Computed values

With r²SCAN, we obtain for a TiWNi₆(010) slab [Pmm2] (remark: on the TiNi3 side of (010), with the saddle 0.51 eV below the gas) a barrier to splitting gaseous H2O in r2SCAN of 0.00 eV. With r²SCAN, we obtain for an ordered Hf₀.₈Zr₀.₂N(001) slab [I4/m] (remark: on (001), with the saddle 0.50 eV below the gas) a barrier to splitting gaseous H2O in r2SCAN of 0.00 eV. With r²SCAN, we obtain for the (100) surface of Li [Fm-3m] (remark: on (100), with the saddle 0.39 eV below the gas) a barrier to splitting gaseous H2O in r2SCAN of 0.00 eV. With r²SCAN, we obtain for a Ti₂NbTl(001) slab [Cmcm] (remark: on (001), with the saddle 0.65 eV below the gas) a barrier to splitting gaseous H2O in r2SCAN of 0.00 eV. With r²SCAN, we obtain for an ordered Hf₀.₅Zr₀.₅(101̄1) slab [P6̄m2] (remark: on the Hf side of (10−11), with the saddle 0.84 eV below the gas) a barrier to splitting gaseous H2O in r2SCAN of 0.00 eV. Calculations on the (100) facet of TiN (titanium mononitride) with r²SCAN (remark: on (100), with the saddle 0.17 eV below the gas) yield a barrier to splitting gaseous H2O in r2SCAN of 0.00 eV. Calculations on a Ti₃GaN(130) slab [Cmcm] with r²SCAN (remark: on (130), with the saddle 0.59 eV below the gas) yield a barrier to splitting gaseous H2O in r2SCAN of 0.00 eV. Calculations on a Ca₃Au₄Ga₄(011) slab [Immm] with r²SCAN (remark: on (011), with the saddle 0.50 eV below the gas) yield a barrier to splitting gaseous H2O in r2SCAN of 0.00 eV. With r²SCAN, we obtain for a Ta₇Fe₆(0001) slab [R3̄m] (remark: on the Ta side of (0001), with the saddle 0.63 eV below the gas) a barrier to splitting gaseous H2O in r2SCAN of 0.00 eV. With r²SCAN, we obtain for a MgZr₃Zn₄(001) slab [I4/mmm] (remark: on the MgZr side of (001), with the saddle 0.38 eV below the gas) a barrier to splitting gaseous H2O in r2SCAN of 0.00 eV. Calculations on a MgHf₂N₃(010) slab [Pnma] with r²SCAN (remark: on (010), with the saddle 0.69 eV below the gas) yield a barrier to splitting gaseous H2O in r2SCAN of 0.00 eV. With the study of a molecule's splitting in DFT (r2SCAN, on a path from the gas that only a learned potential relaxed), we obtain for a Hf₃SiC(130) slab [Cmcm] (remark: on (130)) a barrier to splitting gaseous H2O in r2SCAN of 0.00 eV. Calculations on a CaPtIn(210) slab [Pnma] with r²SCAN (remark: on (210), with the saddle 0.68 eV below the gas) yield a barrier to splitting gaseous H2O in r2SCAN of 0.00 eV. Calculations on a HfNbB₃(010) slab [Cmcm] with r²SCAN (remark: on (010), with the saddle 1.01 eV below the gas) yield a barrier to splitting gaseous H2O in r2SCAN of 0.00 eV. Calculations on the (010) surface of Mn5Ga [Cmmm] with r²SCAN (remark: on the Mn side of (010), with the saddle 0.25 eV below the gas) yield a barrier to splitting gaseous H2O in r2SCAN of 0.00 eV. Calculations on a Ti₃N₂(112̄3) slab [R3̄c] with r²SCAN (remark: on (11−23), with the saddle 1.36 eV below the gas) yield a barrier to splitting gaseous H2O in r2SCAN of 0.00 eV. With r²SCAN, we obtain for a Hf₄Fe₄Ge₇(110) slab [I4/mmm] (remark: on the HfGe2 side of (110), with the saddle 0.49 eV below the gas) a barrier to splitting gaseous H2O in r2SCAN of 0.00 eV. Calculations on an Y₂Cu₂Pb(201) slab [P4/mbm] with r²SCAN (remark: on (201), with the saddle 0.70 eV below the gas) yield a barrier to splitting gaseous H2O in r2SCAN of 0.00 eV. Calculations on the (11-20) surface of Zr3Cu4Ge2 [P-62m] with r²SCAN (remark: on the Zr2Cu side of (11−20), with the saddle 0.95 eV below the gas) yield a barrier to splitting gaseous H2O in r2SCAN of 0.00 eV. With r²SCAN, we obtain for a UNi₄Pt(110) slab [F4̄3m] (remark: on (110)) a barrier to splitting gaseous H2O in r2SCAN of 0.00 eV. With r²SCAN, we obtain for a Ti₆SiC₄(130) slab [Cmcm] (remark: on (130), with the saddle 0.74 eV below the gas) a barrier to splitting gaseous H2O in r2SCAN of 0.00 eV. With r²SCAN, we obtain for a Ni₂PtB(010) slab [Pnma] (remark: on (010), with the saddle 0.07 eV below the gas) a barrier to splitting gaseous H2O in r2SCAN of 0.00 eV. Calculations on the (0001) surface of Li7Pb2 [P-3m1] with r²SCAN (remark: on (0001), with the saddle 0.15 eV below the gas) yield a barrier to splitting gaseous H2O in r2SCAN of 0.00 eV. With r²SCAN, we obtain for the (11-20) surface of Ta4Ru [R-3m] (remark: on (11−20), with the saddle 0.53 eV below the gas) a barrier to splitting gaseous H2O in r2SCAN of 0.00 eV.